With RPBE on r2SCAN geometries, we obtain for vacancy-mediated Ge diffusion in RuTi in No. 221 (on Ti's site, paired with a vacancy of Ti) (remark: the same calculation in r2SCAN missed its lab check; an upper bound) an activation energy of diffusion at a fixed vacancy concentration of 2.49 eV. Calculations on Mo migration by the vacancy mechanism in TiSi2 in Cmcm (on Ti's site, paired with a vacancy of Ti, axes a < c < b) with optB86b-vdW on r2SCAN geometries (remark: the same calculation in r2SCAN missed its lab check) yield an activation energy of diffusion at a fixed vacancy concentration of 4.94 eV. Calculations on vacancy-mediated Al diffusion in HfC in No. 225 (on Hf's site, paired with a vacancy of Hf) with DFT-r2SCAN (remark: this method missed its lab check; a lower path may be missing) yield an activation energy of diffusion at a fixed vacancy concentration of 3.73 eV. With RPBE on r2SCAN geometries, we obtain for vacancy-mediated Ru diffusion in Ni2Al3 in No. 164 (on Al's site, paired with a vacancy of Al) (remark: the same calculation in r2SCAN missed its lab check) an activation energy of diffusion at a fixed vacancy concentration of 0.94 eV. Calculations on vacancy-mediated Rh diffusion in ZrC in No. 225 (on C's site, paired with a vacancy of C) with RPBE on r2SCAN geometries (remark: the same calculation in r2SCAN missed its lab check) yield an activation energy of diffusion at a fixed vacancy concentration of 2.13 eV. With PBEsol on r2SCAN geometries, we obtain for vacancy-mediated Cd diffusion in WSi2 in No. 139 (on Si's site, paired with a vacancy of Si) (remark: the same calculation in r2SCAN missed its lab check; may not be converged with the cell's size) an activation energy of diffusion at a fixed vacancy concentration of 0.84 eV. Calculations on vacancy-mediated Ni diffusion in TiSi in No. 62 (on Si's site, paired with a vacancy of Si, axes b < c < a) with DFT-r2SCAN (remark: this method missed its lab check; an upper bound) yield an activation energy of diffusion at a fixed vacancy concentration of 2.77 eV. Calculations on vacancy-mediated Cd diffusion in Al3Sc in No. 221 (on Al's site, paired with a vacancy of Al) with optB86b-vdW on r2SCAN geometries (remark: the same calculation in r2SCAN missed its lab check) yield an activation energy of diffusion at a fixed vacancy concentration of 0.93 eV. With DFT-r2SCAN, we obtain for Cr migration by the vacancy mechanism in MoSi2 in I4/mmm (on Mo's site, paired with a vacancy of Mo) (remark: this method missed its lab check; may not be converged with the cell's size; an upper bound) an activation energy of diffusion at a fixed vacancy concentration of 6.34 eV. With PBEsol on r2SCAN geometries, we obtain for Be migration by the vacancy mechanism in TaN in P-6m2 (on Ta's site, paired with a vacancy of Ta) (remark: the same calculation in r2SCAN missed its lab check; a structure wasn't relaxed in its final electronic state) an activation energy of diffusion at a fixed vacancy concentration of 1.66 eV. Calculations on vacancy-mediated Nb diffusion in Mo3Si in No. 223 (on Mo's site, paired with a vacancy of Mo) with optB86b-vdW on r2SCAN geometries (remark: the same calculation in r2SCAN missed its lab check) yield an activation energy of diffusion at a fixed vacancy concentration of 3.07 eV. Calculations on K migration by the vacancy mechanism in Nb4N3 in I4/mmm (on Nb's site, paired with a vacancy of Nb) with optB86b-vdW on r2SCAN geometries (remark: the same calculation in r2SCAN missed its lab check) yield an activation energy of diffusion at a fixed vacancy concentration of 3.38 eV.